When tetragonal AlSbO4 (aluminium antimonate) in I-4 is calculated with DFT (PBEsol), the shear modulus (VRH average) is 11.98 GPa, the Hill-averaged Young's modulus is 29.22 GPa, the elastic stiffness c11 is 42.81 GPa, the elastic stiffness c12 is -6.58 GPa and the elastic stiffness c13 is 13.35 GPa.

When fluorite-type CrO2 in Fm-3m is calculated with hybrid DFT (HSE06), the maximum local spin moment is 2.071 μ_B.